First-principles data

transition-state theory on optB88-vdW//r2SCAN+rVV10 (no better than guessing on published processes) predicts that the initial uptake of MoO2Cl2 after the inhibitor (dimethylamino)trimethylsilane (100 Pa; a full layer wherever it stays) on clean C54 TiSi$_{2}$(001) versus amorphous HfO$_{2}$ with 6.7 OH groups per nm² (partial pressure of the precursor: 10 Pa) (remark: r2SCAN+rVV10 missed its lab check on sticking probabilities; first steps on ideal surfaces, not a film's selectivity; one patch of a glass that a learned potential made; the slab has a lower form; this approach missed its lab check on selectivity) has a log10(rate on TiSi$_{2}$(001) / rate on HfO$_{2}$) at 250 °C of 2.3.